Q: What does DFT (LDA) give for cubic Hg3BeS4 in P-43m, #215 (external pressure of 0.5 GPa)?
A: The electron effective mass is 0.08 mₑ.